tetragonal intermetallic CrMnRh2 in P4/mmm, No. 123 by DFT (r2SCAN) -> net spin moment 0.18 μ_B/atom
Fr2NaI in P4/mmm by r²SCAN+rVV10 -> first-neighbor distance r(Fr–I) 4.02 Å, first-neighbor distance r(Fr–Na) 4.56 Å
monoclinic potassium silver thorium sulfide (K2Ag2ThS4) in C2/m, No. 12 by r²SCAN+rVV10 -> electric field gradient Vzz at K -0.58 ×10²¹ V/m², EFG asymmetry parameter η at the K site 0.23, magnitude of CQ(K) 0.839 MHz, highest-frequency K NQR line 0.423 MHz, electric field gradient Vzz at Ag 1.33 ×10²¹ V/m², EFG asymmetry parameter η at the Ag site 0.68
monoclinic In2NpCl4F2 in C2/m, No. 12 by r²SCAN+rVV10 -> effective electron mass in the b direction 13 m_0, me* at 11° from a 25 m_0
trigonal lanthanum yttrium copper germanide (LaYCu2Ge2) in P-3m1, No. 164 by DFT (r2SCAN) -> absorption cross section per unit volume of a small sphere in water from 400 to 700 nm 18 μm²/μm³, absorption cross section per unit volume of a small sphere in water from 700 to 1350 nm 4.3 μm²/μm³
hexagonal intermetallic AgZn3Al3 in P63/m, No. 176 by DFT (r2SCAN) -> worst-axis ρ0λ 10.7 ×10⁻¹⁶ Ω m²
orthorhombic intermetallic La3Mg2Au3Al in Amm2, No. 38 by DFT (r2SCAN) -> R(450 nm) 55 %, R(550 nm) 61 %, R(633 nm) 61 %, R(650 nm) 61 %
tetragonal Tl5Te2Br in I4/mcm, No. 140 by r²SCAN+rVV10 -> basal-plane hole effective mass 0.25 m_0, effective hole mass along the crystallographic c axis 0.23 m_0
MgV4AlC2 in P-6m2 by DFT (r2SCAN) -> V 3d orbital occupancy per atom 3.9, centroid of the occupied V 3d PDOS (EF = 0) -2.40 eV, Al 3p orbital occupancy per atom 2.3, centroid of the occupied Al 3p PDOS (EF = 0) -3.41 eV, C 2p orbital occupancy per atom 3.3, centroid of the occupied C 2p PDOS (EF = 0) -4.59 eV
cubic barium hafnium iridium oxide (Ba2HfIrO6) in Fm-3m, No. 225 by DFT (r2SCAN) -> ΔHf -2.75 eV atom⁻¹
monoclinic barium copper osmium oxide (BaCuOsO6) in C2, No. 5 by DFT (r2SCAN) -> Cu spin moment magnitude (with SOC) 0.52 Bohr magnetons
Rb3K2BaBr6 in C2/m by r²SCAN+rVV10 -> Rb 4p orbital occupancy per atom 6.0, centroid of the occupied Rb 4p PDOS (EF = 0) -14.18 eV, K 3p orbital occupancy per atom 5.8, centroid of the occupied K 3p PDOS (EF = 0) -16.85 eV, Ba 5p orbital occupancy per atom 5.8, centroid of the occupied Ba 5p PDOS (EF = 0) -15.85 eV